amorphous InGaZnO<sub>4</sub> generated with a cooling rate of 3 K/ps, Zn atom (bonded to 4 O; 3.22 Å from the defect) at an O vacancy (charge 0; the missing O was bonded to 2 In and 1 Ga; nearest metals Ga at 1.5 Å, In at 1.8 Å, In at 2.4 Å, Zn at 3.2 Å and Zn at 3.2 Å) by r²SCAN (remark: such values missed their lab check; a learned potential made the glass) -> ⁶⁷Zn quadrupolar coupling constant C_Q 15.3 MHz, electric field gradient asymmetry parameter 0.87